CaTbScO4 (space group Pnma), O vacancy | the study of a defect (r2SCAN, against HSE06's band edges) | formation energy of V_O at midgap in the O-poor limit: -1.90 eV